DFT results

LDA predicts that LaYCu2O4 (#10) has an average electron effective mass of 0.63 m_e.

LAK predicts that ferroelectric LiNbO3 (R3c) (at 16 GPa) has an average electron effective mass of 1.25 m_e.

GLLB-SC predicts that zircon-type hafnium(IV) silicate (pressure: 6 GPa) (remark: doubtful) has an average electron effective mass of 2.17 m_e.

PBEsol predicts that MgSiO3 (magnesium metasilicate) (#167) has an average electron effective mass of 0.36 m_e.

PBEsol predicts that zinc-blende aluminum monophosphide has an average electron effective mass of 0.32 m_e.

PBEsol predicts that cubic barium difluoride (#225) (under uniaxial strain of +3% in the [110] direction, other dimensions fixed) has an average electron effective mass of 0.49 m_e.

r2SCAN gives AlAs (aluminium arsenide) (pressure: 1 GPa) an average electron effective mass of 0.31 m_e. Measurements on AlAs (zinc blende, F-43m) at ambient pressure find an electron mass of 0.71 m_e (density-of-states).

revPBE predicts that β-potassium bismuth disulfide has an average electron effective mass of 0.26 m_e.

PBEsol+D3 gives MgO (magnesium monoxide) an average electron effective mass of 0.35 m_e.

PBE+D3(BJ) gives antifluorite Rb2Te (Fm-3m) an average electron effective mass of 0.29 m_e.

PBEsol gives InAlP2 (#115) (+2.4% equibiaxial strain in (100)) an average electron effective mass of 0.14 m_e.

PBE predicts that ScAlN2 (#156) (-3% equibiaxial strain in (0001)) (remark: doubtful) has an average electron effective mass of 0.86 m_e.

PBE gives CdTe (cadmium(II) telluride) (+1% equibiaxial strain in (001)) an average electron effective mass of 0.05 m_e. Experimentally, unstrained CdTe (F-43m) has an electron mass of 0.096 m_e (298 K, density-of-states).

GLLB-SC gives rutile SnO2 (P42/mnm) (at 1.5 GPa) an average electron effective mass of 0.25 m_e. In experiments on SnO2 (P42/mnm) at ambient pressure, the electron mass is 0.3 m_e (density-of-states).

rSCAN predicts that rock-salt lithium chloride has an average electron effective mass of 0.46 m_e.

PBE predicts that NaNCO (#160) (+1% equibiaxial strain in (0001)) has an average electron effective mass of 0.65 m_e.

LDA gives HfSiC2 (P3m1) (+3% uniaxial strain along [1-100]) an average electron effective mass of 0.31 m_e.

PBEsol gives cubic boron monoarsenide (#216) (+1.2% equibiaxial strain in (111)) an average electron effective mass of 0.30 m_e.

r2SCAN gives B2NP (#115) (-0.5% equibiaxial strain in (001)) an average electron effective mass of 0.32 m_e.

GLLB-SC predicts that B3N2P (#119) has an average electron effective mass of 0.45 m_e.

LAK gives YScGaN3 (#156) an average electron effective mass of 0.41 m_e.

r2SCAN predicts that SrF2 (strontium difluoride) (#225) (same cell size and shape as HgF2) has an average electron effective mass of 0.53 m_e.

PBE+D3(BJ) predicts that 3C-carborundum (#216) (uniaxially strained by -2.4% along [110]) has an average electron effective mass of 0.29 m_e. In the lab, unstrained SiC (3C, F-43m) shows an electron mass of 0.32 m_e (conductivity).

PBEsol gives AlBPSb (P3m1) an average electron effective mass of 0.26 m_e.

LDA predicts that InAlSb2 (P-4m2) has an average electron effective mass of 0.03 m_e.

MS2 gives AlB2N3 (#119) (+0.8% equibiaxial strain in (001)) (remark: doubtful) an average electron effective mass of 0.38 m_e.

PBEsol gives Ga2AlNP2 (#44) an average electron effective mass of 0.11 m_e.

RPBE+D3+SOC predicts that zinc-blende GaP (F-43m) (at 1 GPa) has an average electron effective mass of 0.31 m_e. Measurements on GaP (zincblende, F-43m) at ambient pressure find an electron mass of 0.35 m_e (X minimum).

PBEsol predicts that BaCu2Se2 (#139) (-0.5% equibiaxial strain in (001)) has an average electron effective mass of 0.14 m_e.

PBEsol predicts that TaInN2 (P3m1) (remark: doubtful: the gap is so narrow that the bands may be inverted) has an average electron effective mass of 0.29 m_e.

PBEsol+D3(BJ) gives CaMg2Bi2 (#164) an average electron effective mass of 0.28 m_e.

GLLB-SC gives MgZnSe2 (#156) an average electron effective mass of 0.17 m_e.